r²SCAN on r²SCAN+rVV10 geometries run on dried amorphous SiO2 surface with strained, exposed Si and a free OH density of 1.4 nm⁻², surface O atom (bonded to 2 Si, and to Hf of the adsorbate; 1.0 Å below the adsorbate-free surface's top heavy atom; one of 2 alike) beside intact adsorbed HfF4, at a coverage of 0.69/nm² (remark: one small patch, and a learned potential made the glass; the surface is metastable, as it has a lower form; partly dissociated, with a bond stretched by over 18%; at best metastable, as a reacted form is lower) finished: O Bader charge (ground state) = -1.56 e, Bader charge of O with the core hole (hole charge included) = -0.91 e, spread of the O 1s initial-state shifts across like atoms (highest minus lowest) = 0.19 eV